Simulation summary

Within r2SCAN, CdZn3S4 in P-43m is found to have a B/G of 2.53, a longitudinal wave speed cL of 5.08 km s⁻¹, a shear-wave speed cs of 2.59 km s⁻¹, a Debye sound velocity vD of 2.90 km s⁻¹, a Debye temperature TD of 313 K and a κ_min of 0.75 W/m-K.
Within r2SCAN+rVV10, Ho7PtI12 in R-3 is found to have a B/G of 1.54, a longitudinal wave speed cL of 2.66 km s⁻¹, a shear-wave speed cs of 1.57 km s⁻¹, a Debye sound velocity vD of 1.74 km s⁻¹, a Debye temperature TD of 157 K and a κ_min of 0.30 W/m-K.
Al2Se2S in C2/m was studied in r2SCAN+rVV10, where its B/G equals 1.70, its longitudinal wave speed cL equals 4.05 km s⁻¹, its shear-wave speed cs equals 2.33 km s⁻¹, its Debye sound velocity vD equals 2.58 km s⁻¹, its Debye temperature TD equals 272 K and its κ_min equals 0.60 W/m-K.
Eu2PBr in R-3m was studied in r2SCAN+rVV10, where its B/G equals 1.41, its longitudinal wave speed cL equals 3.48 km s⁻¹, its shear-wave speed cs equals 2.10 km s⁻¹, its Debye sound velocity vD equals 2.33 km s⁻¹, its Debye temperature TD equals 227 K and its κ_min equals 0.46 W/m-K.
Within r2SCAN+rVV10, La8SnSb5 in I-4 (remark: metallic, and in good metals electrons carry most of the heat) is found to have a B/G of 2.02, a longitudinal wave speed cL of 3.81 km s⁻¹, a shear-wave speed cs of 2.08 km s⁻¹, a Debye sound velocity vD of 2.32 km s⁻¹, a Debye temperature TD of 216 K and a κ_min of 0.43 W/m-K.
Ti2Ni2SnSb in R3m was studied in r2SCAN (remark: metallic, and in good metals electrons carry most of the heat), where its B/G equals 1.87, its longitudinal wave speed cL equals 5.68 km s⁻¹, its shear-wave speed cs equals 3.17 km s⁻¹, its Debye sound velocity vD equals 3.53 km s⁻¹, its Debye temperature TD equals 407 K and its κ_min equals 1.0 W/m-K.
Mo2NCl8 in P2/c was studied in r2SCAN+U+rVV10, where its B/G equals 1.47, its longitudinal wave speed cL equals 2.72 km s⁻¹, its shear-wave speed cs equals 1.63 km s⁻¹, its Debye sound velocity vD equals 1.80 km s⁻¹, its Debye temperature TD equals 184 K and its κ_min equals 0.39 W/m-K.
Within r2SCAN, CaGe(PO4)2 in C2/c is found to have a B/G of 1.49, a longitudinal wave speed cL of 6.94 km s⁻¹, a shear-wave speed cs of 4.13 km s⁻¹, a Debye sound velocity vD of 4.57 km s⁻¹, a Debye temperature TD of 603 K and a κ_min of 1.7 W/m-K.
FeRh2Ir8 in C2/m was studied in r2SCAN (remark: metallic, and in good metals electrons carry most of the heat), where its B/G equals 1.70, its longitudinal wave speed cL equals 5.53 km s⁻¹, its shear-wave speed cs equals 3.17 km s⁻¹, its Debye sound velocity vD equals 3.53 km s⁻¹, its Debye temperature TD equals 436 K and its κ_min equals 1.1 W/m-K.
Ca2Ag3TaO6 in C2/m was studied in r2SCAN, where its B/G equals 3.28, its longitudinal wave speed cL equals 4.86 km s⁻¹, its shear-wave speed cs equals 2.26 km s⁻¹, its Debye sound velocity vD equals 2.55 km s⁻¹, its Debye temperature TD equals 306 K and its κ_min equals 0.85 W/m-K.
Within r2SCAN, KGaCr2O8 in C2/m is found to have a B/G of 1.57, a longitudinal wave speed cL of 4.45 km s⁻¹, a shear-wave speed cs of 2.61 km s⁻¹, a Debye sound velocity vD of 2.89 km s⁻¹, a Debye temperature TD of 351 K and a κ_min of 0.89 W/m-K.
Within r2SCAN, Mn4AuC2As in P-6m2 (remark: metallic, and in good metals electrons carry most of the heat) is found to have a B/G of 1.98, a longitudinal wave speed cL of 5.52 km s⁻¹, a shear-wave speed cs of 3.03 km s⁻¹, a Debye sound velocity vD of 3.38 km s⁻¹, a Debye temperature TD of 442 K and a κ_min of 1.2 W/m-K.